{"compound": "Sb₂S₃", "space_group": "P2₁/m, #11", "system": "(101) face, terminated by S over Sb, from the bulk band edges", "method": "r²SCAN+rVV10", "ionization potential (IP) [eV]": 5.2}